{"compound": "ordered AlP₀.₂As₀.₈", "space_group": "I4̄m2, no. 119", "system": "(100) face, 8.0 Å thin film", "method": "PBEsol", "valence band maximum below the vacuum level [eV]": 5.4}